DFT results

Within HSE06, Mn2SnNi9 (space group P-3m1) is found to have a DOS near E_F (about ±0.4 eV) of 0.261 states/eV per atom, a spin polarisation of the electronic states near the Fermi level of -16.37 % and a maximum spin magnetic moment on a single atom of 4.001 μ_B.
Ga6Ru2Ca3Li (space group R3m, no. 160) was studied in r2SCAN, where its DOS near E_F (about ±0.4 eV) equals 0.531 states/eV per atom, its Γ-point frequency of the computational cell's topmost phonon branch equals 328.7 1/cm and its Ca2RuGa3–Li2RuGa3 mixing energy (R-3m endmembers as reference) equals 8.959 meV per atom.
Within PBEsol, ZrSi2 (space group P21/m) is found to have a DOS near E_F (about ±0.4 eV) of 0.274 states/eV per atom.
Within r2SCAN+rVV10, PtSSe (space group P3m1, no. 156) (at 2 GPa) is found to have a DOS near E_F (about ±0.4 eV) of 0.215 states/eV per atom.
MnO (space group F-43m) was studied in MS1, where its DOS near E_F (about ±0.4 eV) equals 0.121 states/eV per atom, its spin polarisation of the electronic states near the Fermi level equals 99.56 % and its maximum spin magnetic moment on a single atom equals 4.511 μ_B. When MnO (Fm-3m) is measured, the ordered moment is 4.8 μB (for Mn).
TiTaMo3 (space group Fmm2) was studied in SCAN+rVV10, where its DOS near E_F (about ±0.4 eV) equals 0.848 states/eV per atom.
Ga3AlAg4Zr4 (space group Imm2, no. 44) was studied in PBEsol (remark: doubtful: it relaxed to a cell whose proportions differ from the given one's by over 8%), where its DOS near E_F (about ±0.4 eV) equals 0.631 states/eV per atom, its Γ-point frequency of the computational cell's topmost phonon branch equals 320.9 1/cm and its ZrAgAl–ZrAgGa mixing energy (P-6m2 endmembers as reference) equals -0.583 meV per atom.
Within r2SCAN, CoNi3Ga4Ge4 (space group I-42m) (-1.2% uniaxial strain along [110]) is found to have a DOS near E_F (about ±0.4 eV) of 0.455 states/eV per atom, an energy relative to the unstrained structure of 1.173 meV per atom and a uniaxial stress σ (positive in tension) of -2.071 GPa.
Within HSE06, Ni2Pt2Fe (space group C2/m, no. 12) is found to have a DOS near E_F (about ±0.4 eV) of 0.410 states/eV per atom, a spin polarisation of the electronic states near the Fermi level of -16.28 % and a maximum spin magnetic moment on a single atom of 3.378 μ_B.
V4MoNb (space group I-4m2, no. 119) was studied in HISS, where its DOS near E_F (about ±0.4 eV) equals 0.347 states/eV per atom, its Γ-point frequency of the computational cell's topmost phonon branch equals 411.5 1/cm and its NbV2–MoV2 mixing energy (Fd-3m endmembers as reference) equals -56.25 meV per atom.
Within PBEsol, AlTa5 (space group Cmmm, no. 65) is found to have a DOS near E_F (about ±0.4 eV) of 0.943 states/eV per atom.
Within r2SCAN+SOC, Sn3Si4Ge7 (space group R3m, no. 160) is found to have a DOS near E_F (about ±0.4 eV) of 0.050 states/eV per atom.
Within optB86b-vdW, AuCu4In2Sn (space group Pmm2) is found to have a DOS near E_F (about ±0.4 eV) of 0.371 states/eV per atom.
ReMnNb10 (space group I4/mmm, no. 139) was studied in r2SCAN, where its DOS near E_F (about ±0.4 eV) equals 0.922 states/eV per atom.
Ir2SrGe2 (space group Fmmm, no. 69) was studied in r2SCAN, where its DOS near E_F (about ±0.4 eV) equals 0.256 states/eV per atom.
Within LDA, InAlHf2Sc4C2 (space group I4/mmm, no. 139) is found to have a DOS near E_F (about ±0.4 eV) of 0.411 states/eV per atom.
Pt2NbTaS6Se2 (space group Cm, no. 8) (-1.5% biaxial strain in the (001) plane) was studied in LDA, where its DOS near E_F (about ±0.4 eV) equals 0.409 states/eV per atom.
Within vdW-DF-cx, TaVIr6Al4 (space group I4/mmm) (+2.4% uniaxial strain along [001], other dimensions held) is found to have a DOS near E_F (about ±0.4 eV) of 0.390 states/eV per atom.
Within r2SCAN+SOC, Sc3S4 (space group C2/m) is found to have a DOS near E_F (about ±0.4 eV) of 0.301 states/eV per atom.
Within r2SCAN, In3B3As2Sb4 (space group P3m1) is found to have a DOS near E_F (about ±0.4 eV) of 0.251 states/eV per atom.
WRe2V3P6 (space group P-31m, no. 162) was studied in PBEsol, where its DOS near E_F (about ±0.4 eV) equals 0.458 states/eV per atom, its Voigt–Reuss–Hill shear modulus equals 150.2 GPa, its Young's modulus (Voigt–Reuss–Hill average) equals 369.4 GPa, its Γ-point frequency of the computational cell's topmost phonon branch equals 461.5 1/cm, its VWP2–VReP2 mixing energy (P-3m1 endmembers as reference) equals -9.421 meV per atom and its ν (Hill average) equals 0.230.
Within HSE06, Ti6Cd2Cu (space group Fmmm) is found to have a DOS near E_F (about ±0.4 eV) of 0.434 states/eV per atom and a Γ-point frequency of the computational cell's topmost phonon branch of 310.9 1/cm.
RhLaGe3 (space group Fmm2, no. 42) was studied in LDA, where its DOS near E_F (about ±0.4 eV) equals 0.333 states/eV per atom.
Within r2SCAN, In4AuCuSc6 (space group I4/mmm, no. 139) (+1.5% biaxial strain in the (001) plane) is found to have a DOS near E_F (about ±0.4 eV) of 0.701 states/eV per atom, an energy relative to the unstrained structure of 1.508 meV per atom and an average in-plane stress (σ_xx + σ_yy)/2 (tensile > 0) of 0.917 GPa.